Computed values

According to r2SCAN+SOC, Zn$_2$PI (P$\bar{6}$m2, no. 187) (remark: doubtful: it includes the strain energy of another functional's geometry) has a formation energy of -0.16 eV atom⁻¹.